DFT results

Compound & Space group & Case & Theory & Remark & Result \\
\hline
Cd$_2$HgZnTe$_4$ & Cm & sheared by +3% between the [001] and [010] axes & GGA-PBEsol & - & strain energy per atom 1.644 meV atom⁻¹; shear stress component 0.537 GPa \\
Cs$_2$SnPbSe$_6$ & P1 & -1% (001) biaxial strain & HSE & doubtful: it relaxed to a cell whose proportions differ from the given one's by over 8% & calculated minimum direct band gap 1.464 eV; m$_h$* (harmonic average over directions) 1.159 m₀; strain energy per atom 0.541 meV atom⁻¹; mean in-plane stress (negative in compression) -0.209 GPa \\